DFT results

Calculations on WSe₂ grown at 1100 °C (anion share 0.6) with Ta at a doping level of 10^19.4 cm⁻³ with VASP (PBEsol with hybrid band edges) (remark: an upper limit) yield a log10 of the number of compensating elementary charges per cm³ of 12.
Calculations on CN|Si4|Br at +2% strain with 23.6×10¹² electrons per cm² with r2SCAN yield a V_G of -1.63 V and a capacitance-equivalent SiO₂ thickness of 1.78 nm.
Calculations on CaScAu2 (space group Fm-3m) with r2SCAN+rVV10 yield a mass density of 9.59 g/cm³, a signed distance to the hull of all other phases (positive above) of 83 meV atom⁻¹, a cohesive energy of the solid of 4.26 eV atom⁻¹ and a DOS(E_F) of 0.65 per eV per atom.
With VASP (PBEsol with hybrid band edges), we obtain for cubic BN, doped with 10^17.1 cm⁻³ Be, grown at 1000 °C with anion share 1 an E_A − E_V of 0.378 eV.
Calculations on In₂La (space group No. 74) with r2SCAN yield a cell volume per atom of 28 Å³/atom.
Calculations on MoNbCuS₄ (space group No. 6) with r2SCAN yield a mass density of 5.14 g/cm³, a signed distance to the hull of all other phases (positive above) of 15 meV atom⁻¹ and a cohesive energy of the solid of 4.95 eV atom⁻¹.
Calculations on MgCN₂ (space group No. 194) with r2SCAN yield a mass density of 2.47 g/cm³ and a signed distance to the hull of all other phases (positive above) of -317 meV atom⁻¹.
Calculations on Pr2Y2O4S3 (space group Amm2) with r2SCAN (remark: 4f moments left out) yield a magnetic moment per atom of 0.0 μB per atom.
In the lab, ZrS2 (P-3m1) shows a band gap of 1.68 eV (n-type). Calculations on 1T-ZrS₂ with HSE06 yield a theoretical energy gap of 1.7 eV.
Calculations on InP grown at 800 °C (anion share 0.7) with Mg at a doping level of 10^17.05 cm⁻³ with VASP (PBEsol) yield a log₁₀ of the free-hole density n_h in cm⁻³ of 17.03, a log10 of the number of compensating elementary charges per cm³ of 14.7 and a supersaturation Δμ of -0.449 eV.
With PBEsol, we obtain for a neutral O vacancy in BaLaCuO4 (space group I4mm) a vacancy-induced Δμ_tot of 0.00 μ_B.
With r2SCAN+D4, we obtain for NbIO6 (space group P21) a magnetic moment per atom of 0.0 μB per atom.